Crystal  Symmetry  Method  Remark  Result
La5Cu4Zn  P4/mmm  DFT (r2SCAN)  -  free-carrier plasma frequency 4.63 eV; rms band velocity at the Fermi level 5.05 ×10⁵ m/s; interconnect figure of merit ρλ 12.9 ×10⁻¹⁶ Ω m²; smallest principal plasma frequency 4.09 eV; ħω_p (max) 4.88 eV; ρλ along the most favorable axis 11.5 ×10⁻¹⁶ Ω m²
Nb2RaK2O7  I4/mmm  r²SCAN with spin–orbit coupling  -  spin splitting of the valence band 0.00 meV; α (VB spin splitting) 0.00 eV Å; magnitude of the conduction-band spin splitting 0.00 meV; conduction band spin splitting parameter αc 0.00 eV Å
TaNiB3  Cmcm  DFT (r2SCAN)  -  electron occupation of the 5d subshell per tantalum atom 3.9; occupied Ta 5d band centre relative to EF -4.94 eV; electron occupation of the 3d subshell per nickel atom 8.7; occupied Ni 3d band centre relative to EF -2.66 eV; electron occupation of the 2p subshell per boron atom 2.6; occupied B 2p band centre relative to EF -6.08 eV
Ga8Pd2Ir  C2/m  DFT (r2SCAN)  -  E_f -0.3 eV/atom
BaDy2MnO5  Pnma  hybrid DFT (HSE06)  4f moments left out  size of the largest magnetic moment inside any manganese atomic sphere 3.96 μB
GaCuTa  Amm2  DFT (r2SCAN)  -  interband part of Im ε(ω) at a photon energy of 0.5 eV 60; interband part of Im ε(ω) at a photon energy of 0.75 eV 47; interband part of Im ε(ω) at a photon energy of 1 eV 45; interband part of Im ε(ω) at a photon energy of 1.25 eV 46; interband part of Im ε(ω) at a photon energy of 1.5 eV 34; interband part of Im ε(ω) at a photon energy of 2 eV 21
Rb2CaIrO6  Fm-3m  hybrid DFT (HSE06)  -  theoretical minimum direct energy gap 1.08 eV
C9H19NO7  P1  r²SCAN+rVV10  -  electron effective mass at 11° from the normal to the bc plane 6.7 mₑ; b-axis electron effective mass 21 mₑ
C14H18N2O  P-1  r²SCAN+rVV10  -  B/G 2.33; longitudinal wave velocity 3.74 km s⁻¹; S-wave velocity VS 1.95 km s⁻¹; average speed of sound 2.19 km s⁻¹; Debye temperature θD 321 K; κL,min 1.0 W m⁻¹ K⁻¹
Sn4Fe2Y3  P-1  DFT (r2SCAN)  -  average Bader charge of Y 1.58 e; average Bader charge of Fe -0.20 e; average Bader charge of Sn -1.09 e
InIrMg2Ba  P4/mmm  DFT (r2SCAN)  -  electron occupation of the 5p subshell per barium atom 6.0; occupied Ba 5p band centre relative to EF -14.42 eV; electron occupation of the 5d subshell per iridium atom 8.6; occupied Ir 5d band centre relative to EF -2.55 eV; electron occupation of the 5s subshell per indium atom 1.5; occupied In 5s band centre relative to EF -5.66 eV
CsAgB2Br8  P-3  r²SCAN+rVV10  -  energy offset between the first and second valence bands 0.00 eV
Ti5Mn4  P-3m1  DFT (r2SCAN)  -  unscreened intraband plasma energy 3.07 eV; smallest eigenvalue of the unscreened plasma frequency tensor 2.64 eV; first (lowest) plasmon energy 9.14 eV; solar absorptance of an opaque sample 45 %; light transmittance τv of a 10 nm layer 27 %; width of the hyperbolic region 0.00 eV
PuYTl2S4  P2/m  r²SCAN+rVV10  -  b-axis electron effective mass 4.5 mₑ; conduction-band effective mass along a 6.9 mₑ
YbPt  Pnma  DFT (r2SCAN)  -  electron occupation of the 5d subshell per ytterbium atom 1.8; occupied Yb 5d band centre relative to EF -2.96 eV; electron occupation of the 4f subshell per ytterbium atom 13.5; occupied Yb 4f band centre relative to EF -0.84 eV; electron occupation of the 5d subshell per platinum atom 9.1; occupied Pt 5d band centre relative to EF -3.08 eV
Gd2MgGe2  P4/mbm  DFT (r2SCAN)  -  R at λ = 450 nm 45 %; R at λ = 550 nm 48 %; R at λ = 633 nm 46 %; R at λ = 650 nm 46 %
PtCr3  Pm-3n  DFT (r2SCAN)  -  interband part of Im ε(ω) at a photon energy of 3 eV 21; interband part of Im ε(ω) at a photon energy of 5 eV 11
GaY3N2  P6_3/mmc  hybrid DFT (HSE06)  -  theoretical VBM–CBM gap 0.0 eV
Pd9YLa2  P4/mmm  DFT (r2SCAN)  -  R at λ = 450 nm 53 %; R at λ = 550 nm 50 %; R at λ = 633 nm 49 %; R at λ = 650 nm 49 %
U2Ba3O4N3  Immm  DFT (r2SCAN)  -  magnetic moment per atom 0.0 Bohr magnetons per atom
Co3Se8  R-3  DFT (r2SCAN)  -  elastic constant C15 1.6 GPa
GaPtCa2  R3m  r²SCAN+rVV10  metallic, and in good metals electrons carry most of the heat  B/G 2.56; longitudinal wave velocity 3.13 km s⁻¹; S-wave velocity VS 1.59 km s⁻¹; average speed of sound 1.78 km s⁻¹; Debye temperature θD 173 K; κL,min 0.38 W m⁻¹ K⁻¹
Pa2LiRb2Se6  C2/m  r²SCAN+rVV10  -  local magnetic moment on Pa 0.48 μB
Sr3In2P4  C2/c  r²SCAN+rVV10  -  average Bader charge of Sr 1.46 e; average Bader charge of In 0.82 e; average Bader charge of P -1.50 e
KBeMnSe3  Cmcm  DFT (r2SCAN)  -  density of states at the Fermi level 0.26 per eV per atom
Fr5H3Br2  C2/m  r²SCAN+rVV10  -  me* 0.63 mₑ
RhZrGe  P-62m  DFT (r2SCAN)  -  interband part of Im ε(ω) at a photon energy of 0.5 eV 1.1; interband part of Im ε(ω) at a photon energy of 0.75 eV 7.1; interband part of Im ε(ω) at a photon energy of 1 eV 19; interband part of Im ε(ω) at a photon energy of 1.25 eV 25; interband part of Im ε(ω) at a photon energy of 1.5 eV 26; interband part of Im ε(ω) at a photon energy of 2 eV 18
AlNiSi  Pnma  DFT (r2SCAN)  -  main component Vzz of the EFG tensor at Ni -0.71 ×10²¹ V/m²; EFG asymmetry (Ni) 0.96; unsigned quadrupole coupling constant (QCC) of Ni 2.77 MHz; highest ν_NQR(Ni) 1.58 MHz; main component Vzz of the EFG tensor at Al -0.51 ×10²¹ V/m²; EFG asymmetry (Al) 0.95
ordered ZnSn0.5Si0.5As2  I-42m  DFT (r2SCAN)  -  bulk modulus K 70 GPa
KCuPuSe3  Cmcm  r²SCAN+rVV10  -  volume per atom 26 Å³ per atom
BaNa4Cl6  Cmcm  r²SCAN+rVV10  -  volume per atom 24 Å³ per atom
ordered Sr0.5Ca0.5CuF4  I-4  r²SCAN shifted to the HSE06 gap  -  direct absorption edge (α = 1 μm⁻¹) 5.23 eV; theoretical onset–gap separation (E_onset − E_gap) 0.08 eV; direct absorption edge (α = 10 μm⁻¹) 7.32 eV; direct absorption coefficient at 589 nm 0.00 per μm; photovoltaic efficiency limit of a 0.5 μm film from direct optical transitions 0.0 %